compound	space group	theory	remark	bandgap calculated with G0W0 [eV]
orthorhombic Tb(SeO3)Cl	Pnma	G0W0 from r²SCAN	4f levels left out	7.32